Computed values

Calculations on hexagonal Ag₃CuIn₃ intermetallic (space group P6₃/mmc) with r2SCAN+D3(BJ)-ATM yield a formation energy of 0.03 eV/atom. Calculations on rhombohedral yttrium tin carbide Y₂SnC (space group R3̄m) with PBEsol yield a formation energy of -0.61 eV/atom. Calculations on tetragonal scandium rhodium cobalt silicide ScRhCoSi₂ (space group I4̄m2) with HSE06 (remark: doubtful: it includes the strain energy of another functional's geometry) yield a formation energy of -0.92 eV/atom. With r2SCAN+rVV10, we obtain for orthorhombic FePd₃Cu intermetallic (space group Cmcm) (remark: doubtful: it includes the strain energy of another functional's geometry) a formation energy of -0.16 eV/atom. Calculations on monoclinic iridium platinum palladium silicide IrPt₂PdSi₄ (space group Pm) with revTPSS (remark: doubtful: it includes the strain energy of another functional's geometry) yield a formation energy of -0.71 eV/atom. Calculations on orthorhombic Cs₂SnBrI₃ (space group Immm) with HSE06 yield a formation energy of -1.35 eV/atom. Calculations on orthorhombic ordered Sc₀.₅In₀.₅N (space group Pmc2₁) with GAM yield a formation energy of -0.39 eV/atom. With PET-OMAD-S (machine-learned potential), we obtain for orthorhombic zirconium copper phosphide Zr₃CuP (space group Cmcm) a formation energy of -0.64 eV/atom. With r2SCAN+D4, we obtain for BeZnS2 (space group Cm) a formation energy of -1.15 eV/atom. With SevenNet-l3i5 (machine-learned potential), we obtain for tetragonal AgZnPS₄ (space group I4̄) a formation energy of -0.38 eV/atom. With r2SCAN+SOC, we obtain for tetragonal Ba₄Ru₄AsP₃ (space group I4mm) a formation energy of -0.93 eV/atom. With r2SCAN+D3(BJ), we obtain for a 2D form of monoclinic Sb₂STe₂ (space group P2/m) (1 layer) a formation energy of -0.10 eV/atom. Calculations on tetragonal Ti₄CuZn intermetallic (space group P4/mmm) with MACE-MPA-0 (machine-learned potential) yield a formation energy of -0.14 eV/atom. With SevenNet-l3i5 (machine-learned potential), we obtain for orthorhombic ordered Mg₀.₂₅Zn₀.₇₅O (space group Cmcm) a formation energy of -1.72 eV/atom. Calculations on Na6OTe2 (space group P-3m1) with MS0 (remark: doubtful: it includes the strain energy of another functional's geometry) yield a formation energy of -1.10 eV/atom. With HSE06, we obtain for rhombohedral beryllium zinc sulfide BeZn₄S₅ (space group R3m) a formation energy of -0.98 eV/atom.